Within GGA-PBEsol, Ruddlesden-Popper distrontium stannate (I4/mmm, No. 139) (at 3 GPa) is found to have an E_onset (α = 10 μm⁻¹) of 4.438 eV, an optical reflectivity at a wavelength of 589 nm of 12.23 %, a n at 589 nm of 2.075, an extinction coefficient k at 589 nm of 0.000, a n at 193 nm of 2.361 and an extinction coefficient k at 193 nm of 1.078.
Within HSE, Mg2ZnGeO4 (C2/m, No. 12) is found to have an E_onset (α = 10 μm⁻¹) of 3.743 eV, an optical reflectivity at a wavelength of 589 nm of 14.62 %, a n at 589 nm of 2.238, an extinction coefficient k at 589 nm of 0.000, a n at 193 nm of 2.466 and an extinction coefficient k at 193 nm of 0.987.
Within HSE, Cu2B2S3Se (Pc, No. 7) (+3% strain applied along the [100] axis) is found to have an E_onset (α = 10 μm⁻¹) of 3.691 eV, an optical reflectivity at a wavelength of 589 nm of 23.42 %, a n at 589 nm of 2.876, an extinction coefficient k at 589 nm of 0.000, a n at 193 nm of 2.064 and an extinction coefficient k at 193 nm of 1.472.
Within HSE, argyrodite Li6PO5Cl is found to have an E_onset (α = 10 μm⁻¹) of 8.298 eV, an optical reflectivity at a wavelength of 589 nm of 5.167 %, a n at 589 nm of 1.588, an extinction coefficient k at 589 nm of 0.000, a n at 193 nm of 1.765 and an extinction coefficient k at 193 nm of 0.000.
RbAs4N3O6 (P6/mmm, No. 191) (using the KAs4N3O6 cell parameters) was studied in r²SCAN+D3(BJ), where its E_onset (α = 10 μm⁻¹) equals 4.267 eV, its optical reflectivity at a wavelength of 589 nm equals 11.45 %, its n at 589 nm equals 2.023, its extinction coefficient k at 589 nm equals 0.000, its n at 193 nm equals 2.133 and its extinction coefficient k at 193 nm equals 0.789.
Within PBE0, Cs2KSbF6 (Fm-3m, No. 225) is found to have an E_onset (α = 10 μm⁻¹) of 6.144 eV, an optical reflectivity at a wavelength of 589 nm of 4.723 %, a n at 589 nm of 1.555, an extinction coefficient k at 589 nm of 0.000, a n at 193 nm of 2.131 and an extinction coefficient k at 193 nm of 0.686.
Within GGA-PBEsol, Pb3Be3S2Se4 (Cm, No. 8) (+1.5% strain applied along the [010] axis) is found to have an E_onset (α = 10 μm⁻¹) of 1.832 eV, an optical reflectivity at a wavelength of 589 nm of 33.30 %, a n at 589 nm of 3.600, an extinction coefficient k at 589 nm of 0.657, a n at 193 nm of 1.621 and an extinction coefficient k at 193 nm of 2.079.
PdTeO3 (P21/m) (-1% biaxial strain in the (001) plane) was studied in HSE12, where its E_onset (α = 10 μm⁻¹) equals 3.802 eV, its optical reflectivity at a wavelength of 589 nm equals 15.78 %, its n at 589 nm equals 2.318, its extinction coefficient k at 589 nm equals 0.000, its n at 193 nm equals 2.605 and its extinction coefficient k at 193 nm equals 1.584.